Simulation summary

M'-yttrium tantalate, +2% biaxial strain in the (100) plane, other dimensions held; DFT (r2SCAN); avg. NN distance rNN: 1.986 Å; smallest first-neighbour distance of yttrium: 2.299 Å; largest Y–ligand distance in the first coordination shell: 2.636 Å
K2InBiCl6 in R3, +1.12% shear strain between [11-20] and [0001]; DFT (r2SCAN); avg. NN distance rNN: 2.844 Å; smallest first-neighbour distance of indium: 3.058 Å; largest In–ligand distance in the first coordination shell: 3.198 Å
orthorhombic perovskite barium titanate, +0.75% shear strain between [001] and [010]; DFT (r2SCAN); avg. NN distance rNN: 2.063 Å; smallest first-neighbour distance of barium: 2.771 Å; largest Ba–ligand distance in the first coordination shell: 2.978 Å
PtS2 in P63mc, on the lattice of SnS2; r2SCAN+D3(BJ); avg. NN distance rNN: 2.419 Å; mean Pt-site bond distance (CN = 6): 2.419 Å
Cu3Ni3Sn2 in Fmmm, +3% biaxial strain in the (100) plane, other dimensions held; DFT (r2SCAN); avg. NN distance rNN: 2.657 Å; smallest first-neighbour distance of copper: 2.657 Å; largest Cu–ligand distance in the first coordination shell: 2.768 Å
AuGaSe₂ in I4̄2d, tetragonal, on the lattice of AgGaSe2; DFT (r2SCAN); avg. NN distance rNN: 2.491 Å; mean Au-site bond distance (CN = 4): 2.625 Å
NbV₂CN₂ in Amm2, orthorhombic, on the lattice of NbMo2CN2; DFT (r2SCAN); avg. NN distance rNN: 2.183 Å; mean V-site bond distance (CN = 6): 2.189 Å
HfSi2 in P6222, on the lattice of VSi2; DFT (r2SCAN); avg. NN distance rNN: 2.467 Å; mean Hf-site bond distance (CN = 10): 2.568 Å
Sb₄GaP₄As in Imm2, orthorhombic, on the lattice of In4GaP4As; DFT (r2SCAN); avg. NN distance rNN: 2.495 Å; mean Sb-site bond distance (CN = 4): 2.602 Å
AuZn in Pm3̄m, cubic, on the lattice of AuCu; DFT (r2SCAN); avg. NN distance rNN: 2.661 Å; mean Zn-site bond distance (CN = 8): 2.661 Å
LaPtI in P3̄m1, trigonal, +2.25% biaxial strain in the (0001) plane, other dimensions held; HSE06+D3; avg. NN distance rNN: 3.016 Å; smallest first-neighbour distance of platinum: 2.702 Å; largest Pt–ligand distance in the first coordination shell: 3.008 Å
YZnP in P-6m2, on the lattice of YCuP; DFT (PBEsol); avg. NN distance rNN: 2.490 Å; mean Zn-site bond distance (CN = 3): 2.248 Å